Calculated properties

With PET-OMat-S (machine-learned potential), we obtain for VNb2N3 (P-6m2) a ΔH_f of -1.11 eV per atom.

With r²SCAN+rVV10, we obtain for Sb4Se3Te3 (C2/m) (remark: doubtful: it includes the strain energy of another functional's geometry) a ΔH_f of -0.18 eV per atom.

Calculations on Zn5S4Te (R-3m) with PET-MAD-S 1.6 (machine-learned potential) yield a ΔH_f of -0.59 eV per atom.

With DFT (PBE), we obtain for Zr3HfSi3Ge (Pm) a ΔH_f of -0.87 eV per atom.

Calculations on Pt3Pd3GeSi2 (P-6) with r²SCAN+rVV10 (remark: doubtful: it includes the strain energy of another functional's geometry) yield a ΔH_f of -0.68 eV per atom.

With PBEsol+D3(BJ), we obtain for Ca2ZnAs2 (I4/mmm) a ΔH_f of -0.73 eV per atom.

With LAK, we obtain for NiRu3Si4 (R3) (remark: doubtful: it includes the strain energy of another functional's geometry) a ΔH_f of -0.51 eV per atom.

With optB86b-vdW, we obtain for Si2CGe (P3m1) a ΔH_f of 0.17 eV per atom.

Calculations on InCu2 (Amm2) with vdW-DF yield a ΔH_f of 0.16 eV per atom. In experiments on InCu2 (η, P63/mmc), the formation enthalpy is -24 kJ/mol.

With PBE+D3(BJ), we obtain for PbSrAsI (Pmm2) a ΔH_f of -0.69 eV per atom.

With r2SCAN meta-GGA, we obtain for ZnHgCdTe3 (P3m1) a ΔH_f of -0.42 eV per atom.

Calculations on Sr2HfZrO6 (I4/m) with r2SCAN meta-GGA (remark: doubtful: it includes the strain energy of another functional's geometry) yield a ΔH_f of -3.69 eV per atom.

Calculations on Al6Ni2PtRh3 (P4mm) with DFT (PBEsol) yield a ΔH_f of -0.90 eV per atom.

With DFT-LDA, we obtain for NiPd2RuSi4 (Pm) a ΔH_f of -0.64 eV per atom.

Calculations on SnSi4Ge5 (I-4m2) with DFT (PBE) yield a ΔH_f of 0.07 eV per atom.

Calculations on CaPbZr2O6 (Amm2) with DFT (PBE) (remark: doubtful: it includes the strain energy of another functional's geometry) yield a ΔH_f of -2.87 eV per atom.

With MACE-MPA-0 (machine-learned potential), we obtain for Al2B3P5 (R3m) a ΔH_f of -0.19 eV per atom.

Calculations on Ag2Cu7Sn2Sb (P3m1) with DFT (PBEsol) (remark: doubtful: it includes the strain energy of another functional's geometry) yield a ΔH_f of 0.08 eV per atom.

With r2SCAN meta-GGA, we obtain for WSiAs (P4/nmm) a ΔH_f of -0.05 eV per atom.

Calculations on Ni6CoPt (P4/mmm) with SCAN (remark: doubtful: it includes the strain energy of another functional's geometry) yield a ΔH_f of -0.08 eV per atom.

With PET-OMat-S (machine-learned potential), we obtain for NbWSi2 (R-3m) a ΔH_f of 0.15 eV per atom.

Calculations on Hf4S2Se3Te3 (P3m1) with r2SCAN meta-GGA (remark: doubtful: it includes the strain energy of another functional's geometry) yield a ΔH_f of -1.20 eV per atom.

With MACE-MPA-0+D3(BJ) (machine-learned potential), we obtain for In2Ge4O11 (P-1) a ΔH_f of -1.68 eV per atom.

Calculations on Sn2HfSiO8 (C2/m) with SCAN (remark: doubtful: it includes the strain energy of another functional's geometry) yield a ΔH_f of -2.56 eV per atom.